Simulation summary

* NbMo3S8 (Imm2, no. 44): PBE+D3(BJ) lattice constant a 3.192 angstrom, b lattice parameter 23.85 angstrom, c-axis length 5.531 angstrom
* ordered Li4PBr0.5Cl0.5 (P2/m, no. 10): DFT-PBEsol lattice constant a 7.289 angstrom, b lattice parameter 4.210 angstrom, c-axis length 7.574 angstrom
* TiSiN2O (Cc, no. 9): DFT-PBEsol lattice constant a 9.548 angstrom, b lattice parameter 5.806 angstrom, c-axis length 5.087 angstrom, conventional unit-cell parameter β 90.11 degrees
* NbWSe4 (Cm, no. 8): r2SCAN+D3(BJ) lattice constant a 12.92 angstrom, b lattice parameter 3.383 angstrom, c-axis length 5.857 angstrom, density ρ 7.777 g/cm^3, mean distance to the closest neighbouring atom 2.542 angstrom, conventional unit-cell parameter β 98.72 degrees
* BaMg2Tl (Fm-3m, no. 225), Zn_Tl, on 1 of 8 sublattice sites: DFT (r2SCAN) lattice constant a 7.687 angstrom, mean distance between the dopant and its 8 nearest neighbours 3.207 angstrom, volumetric strain based on volume per atom -1.032 %
* cattierite (CoS2), Se_S, dopant: Se, 12.5%: DFT-PBEsol lattice constant a 5.435 angstrom, mean distance between the dopant and its 4 nearest neighbours 2.320 angstrom, volumetric strain based on volume per atom 2.293 %
* InAlO3 (R3c), Ga substituting for In, 1 in 8: DFT (LDA) lattice constant a 5.071 angstrom, c-axis length 13.20 angstrom, mean distance between the dopant and its 6 nearest neighbours 2.029 angstrom, volumetric strain based on volume per atom -1.066 %
* IrPtPd2Si4 (Pm, no. 6): DFT (r2SCAN) lattice constant a 5.533 angstrom, b lattice parameter 3.520 angstrom, c-axis length 6.043 angstrom, conventional unit-cell parameter β 90.51 degrees
* BiRuO3 (R3c, no. 161): DFT (r2SCAN) lattice constant a 5.748 angstrom, c-axis length 12.73 angstrom, density ρ 9.796 g/cm^3, mean distance to the closest neighbouring atom 2.114 angstrom, average distance between Bi and its 6 nearest neighbours 2.390 angstrom
* InGaAl2N4 (Pm), Mg substituting for Al (site 2 of 2), 1 in 8: DFT-PBE lattice constant a 5.323 angstrom, b lattice parameter 3.248 angstrom, c-axis length 5.704 angstrom, mean distance between the dopant and its 4 nearest neighbours 2.101 angstrom, volumetric strain based on volume per atom 1.160 %
* Bi3SbSeTe5 (P1, no. 1), Pb_Bi (next to 1 Se and 5 Te), on 1 of 9 sublattice sites: PBE+D3(BJ) lattice constant a 4.319 angstrom, b lattice parameter 7.450 angstrom, c-axis length 10.33 angstrom, mean distance between the dopant and its 6 nearest neighbours 3.153 angstrom, volumetric strain based on volume per atom -0.777 %
* CuPt-ordered GaAlAs2 (R3m), Si substituting for Ga, 1 in 7: DFT-PBE lattice constant a 4.061 angstrom, c-axis length 19.90 angstrom, mean distance between the dopant and its 4 nearest neighbours 2.432 angstrom, volumetric strain based on volume per atom 0.207 %
* NbWS3Se, nanosheet: DFT-PBE lattice constant a 3.312 angstrom, b lattice parameter 5.739 angstrom, geometric thickness (center to center of the outermost atoms) 3.274 angstrom
* ordered AlSe0.75S0.25 (P3m1, no. 156), Sn_Al (site 2 of 4), on 1 of 16 sublattice sites: r2SCAN+D3(BJ) lattice constant a 3.703 angstrom, c-axis length 16.29 angstrom, mean distance between the dopant and its 4 nearest neighbours 2.632 angstrom, volumetric strain based on volume per atom 0.366 %
* BiSb3SeTe5 (Cm, no. 8), S_Se, on 1 of 4 sublattice sites: PBE+D3(BJ) lattice constant a 7.362 angstrom, b lattice parameter 4.251 angstrom, c-axis length 19.93 angstrom, mean distance between the dopant and its 6 nearest neighbours 2.949 angstrom, volumetric strain based on volume per atom -0.455 %
* ordered AlAs0.5P0.5 (P3m1, no. 156): DFT-PBE lattice constant a 3.967 angstrom, c-axis length 6.518 angstrom, density ρ 2.988 g/cm^3, mean distance to the closest neighbouring atom 2.414 angstrom, minimum interatomic distance 2.396 angstrom